First-principles data

r²SCAN run on Mn substituting for Ir at the Σ5 (310)[001] symmetric tilt grain boundary in IrAl with the CsCl structure, one solute atom per 0.85 nm² (remark: not checked against measurements) finished: segregation energy from a substitutional site in bulk IrAl (negative if bound) (most stable site) = -0.17 eV